Task: estimate the LDA result for wurtzite AlN doped with 16.7% In on the cation sites ((0001) film, equibiaxial strain -2%, one SQS realization (Al₄₀In₈N₄₈), single polarization domain) (remark: not checked against measurements).
Answer: elastic tensor component C11 388 GPa, elastic tensor component C12 165 GPa, elastic tensor component C13 115 GPa, elastic tensor component C33 407 GPa and elastic tensor component C44 92 GPa

Task: estimate the HSE06 result for wurtzite Al₀.₆₇Sc₀.₃₃N doped with 4.17% In on the cation sites (fully relaxed, single Al₃₀Sc₁₆In₂N₄₈ SQS, single domain) (remark: not checked against measurements).
Answer: elastic tensor component C11 308 GPa, elastic tensor component C12 148 GPa, elastic tensor component C13 132 GPa, elastic tensor component C33 207 GPa and elastic tensor component C44 101 GPa

Q: What does PBEsol give for yttrium-doped ZrO₂ in the polar Pca2_1 phase, Y on 6.25% of cation sites with compensating V_O on 1.56% of O sites (coherently strained (111) film, -1% biaxial, disorder represented by one Zr₃₀Y₂O₆₃ quasirandom cell, single ferroelectric domain, 1-axis long, 3-axis parallel to the fluorite-referenced polarization) (remark: not checked against measurements)?
A: The elastic tensor component C11 is 368 GPa, the elastic tensor component C22 is 370 GPa, the elastic tensor component C33 is 364 GPa, the elastic tensor component C23 is 130 GPa, the elastic tensor component C13 is 125 GPa and the elastic tensor component C12 is 158 GPa.

Task: estimate the LDA result for ZrO₂ in the polar orthorhombic Pca2_1 structure doped with Sn at 3.12% of cation sites and containing uncompensated O vacancies at 3.12% of O sites (stress-free, one Zr₃₁SnO₆₂ SQS, monodomain, 1 = long axis, 3 = polarization direction with fluorite as the nonpolar reference) (remark: not checked against measurements).
Answer: elastic tensor component C11 371 GPa, elastic tensor component C22 356 GPa, elastic tensor component C33 339 GPa, elastic tensor component C23 119 GPa, elastic tensor component C13 117 GPa and elastic tensor component C12 151 GPa

Q: What does HSE06 give for wurtzite GaN doped with 33.3% In on the cation sites (fully relaxed, single Ga₃₂In₁₆N₄₈ SQS, single domain) (remark: not checked against measurements)?
A: The elastic tensor component C11 is 309 GPa, the elastic tensor component C12 is 125 GPa, the elastic tensor component C13 is 98 GPa, the elastic tensor component C33 is 331 GPa and the elastic tensor component C44 is 81 GPa.

Q: What does PBEsol give for polar orthorhombic (Pca21) HfO2 with In on 6.25% of the cation sites and compensating vacancies on 1.56% of the O sites ((111) film at 0% biaxial strain, one quasi-random Hf30In2O63 cell, single domain, axis 1 the long one and 3 along the polarization as counted from fluorite) (remark: not checked against measurements)?
A: The elastic tensor component C11 is 370 GPa, the elastic tensor component C22 is 384 GPa, the elastic tensor component C33 is 385 GPa, the elastic tensor component C23 is 131 GPa, the elastic tensor component C13 is 117 GPa and the elastic tensor component C12 is 148 GPa.

Q: What does HSE06 give for wurtzite AlN co-doped with B (8.33% of cation sites) and Lu (8.33% of cation sites) (fully relaxed, single Al₄₀B₄Lu₄N₄₈ SQS, single domain) (remark: not checked against measurements)?
A: The elastic tensor component C11 is 358 GPa, the elastic tensor component C12 is 137 GPa, the elastic tensor component C13 is 123 GPa, the elastic tensor component C33 is 338 GPa and the elastic tensor component C44 is 109 GPa.

Q: What does HSE06 give for wurtzite Al₀.₇₅Sc₀.₂₅N doped with 12.5% Lu on the cation sites (fully relaxed, single Al₃₀Sc₁₂Lu₆N₄₈ SQS, single domain) (remark: not checked against measurements)?
A: The elastic tensor component C11 is 291 GPa, the elastic tensor component C12 is 148 GPa, the elastic tensor component C13 is 131 GPa, the elastic tensor component C33 is 198 GPa and the elastic tensor component C44 is 102 GPa.

Task: estimate the r²SCAN+rVV10 result for wurtzite Al₀.₇₅Sc₀.₂₅N with oxygen substituted on 6.25% of anion sites and a compensating cation-vacancy concentration of 2.08% of cation sites (fully relaxed, single Al₃₅Sc₁₂N₄₅O₃ SQS, single domain) (remark: not checked against measurements).
Answer: elastic tensor component C11 317 GPa, elastic tensor component C12 145 GPa, elastic tensor component C13 121 GPa, elastic tensor component C33 251 GPa and elastic tensor component C44 101 GPa

Q: What does r2SCAN give for wurtzite Zn0.67Mg0.33O with Sr on 4.17% of the cation sites (stress-free, one quasi-random Zn30Mg16Sr2O48 cell, single domain) (remark: not checked against measurements)?
A: The elastic tensor component C11 is 195 GPa, the elastic tensor component C12 is 115 GPa, the elastic tensor component C13 is 102 GPa, the elastic tensor component C33 is 180 GPa and the elastic tensor component C44 is 41 GPa.

Q: What does r2SCAN give for polar orthorhombic (Pca21) ZrO2 with Si on 6.25% of the cation sites ((111) film at 0% biaxial strain, one quasi-random Zr30Si2O64 cell, single domain, axis 1 the long one and 3 along the polarization as counted from fluorite) (remark: not checked against measurements; the polar phase is strongly distorted)?
A: The elastic tensor component C11 is 286 GPa, the elastic tensor component C22 is 364 GPa, the elastic tensor component C33 is 375 GPa, the elastic tensor component C23 is 128 GPa, the elastic tensor component C13 is 90 GPa and the elastic tensor component C12 is 109 GPa.

Q: What does r2SCAN give for aluminum-doped HfO₂ in the polar Pca2_1 phase, Al on 12.5% of cation sites with compensating V_O on 3.12% of O sites (coherently strained (111) film, -2% biaxial, disorder represented by one Hf₂₈Al₄O₆₂ quasirandom cell, single ferroelectric domain, 1-axis long, 3-axis parallel to the fluorite-referenced polarization) (remark: not checked against measurements; a more distorted form of the stress-free polar phase is lower)?
A: The elastic tensor component C11 is 307 GPa, the elastic tensor component C22 is 382 GPa, the elastic tensor component C33 is 382 GPa, the elastic tensor component C23 is 137 GPa, the elastic tensor component C13 is 97 GPa and the elastic tensor component C12 is 137 GPa.

Task: estimate the PBEsol result for wurtzite Al₀.₇₅Sc₀.₂₅N doped with 8.33% La on the cation sites ((0001) film, equibiaxial strain -3%, one SQS realization (Al₃₂Sc₁₂La₄N₄₈), single polarization domain) (remark: not checked against measurements).
Answer: elastic tensor component C11 273 GPa, elastic tensor component C12 160 GPa, elastic tensor component C13 119 GPa, elastic tensor component C33 252 GPa and elastic tensor component C44 59 GPa

Task: estimate the LDA result for Pca2₁ HfO₂ with 6.25% Sn on the cation sites (coherently strained (111) film, +2% biaxial, disorder represented by one Hf₃₀Sn₂O₆₄ quasirandom cell, single ferroelectric domain, 1-axis long, 3-axis parallel to the fluorite-referenced polarization) (remark: not checked against measurements).
Answer: elastic tensor component C11 317 GPa, elastic tensor component C22 390 GPa, elastic tensor component C33 383 GPa, elastic tensor component C23 119 GPa, elastic tensor component C13 83 GPa and elastic tensor component C12 117 GPa

Q: What does PBEsol give for wurtzite GaN doped with 41.7% Sc on the cation sites ((0001) film, equibiaxial strain -3%, one SQS realization (Ga₂₈Sc₂₀N₄₈), single polarization domain) (remark: not checked against measurements)?
A: The elastic tensor component C11 is 282 GPa, the elastic tensor component C12 is 153 GPa, the elastic tensor component C13 is 132 GPa, the elastic tensor component C33 is 271 GPa and the elastic tensor component C44 is 53 GPa.

Q: What does PBEsol give for Pca2_1 ZrO₂:(Y,Ga) with 3.12% Y and 3.12% Ga on the cation sublattice and 1.56% charge-compensating V_O on the O sublattice (stress-free, one Zr₃₀YGaO₆₃ SQS, monodomain, 1 = long axis, 3 = polarization direction with fluorite as the nonpolar reference) (remark: not checked against measurements)?
A: The elastic tensor component C11 is 335 GPa, the elastic tensor component C22 is 371 GPa, the elastic tensor component C33 is 368 GPa, the elastic tensor component C23 is 128 GPa, the elastic tensor component C13 is 110 GPa and the elastic tensor component C12 is 142 GPa.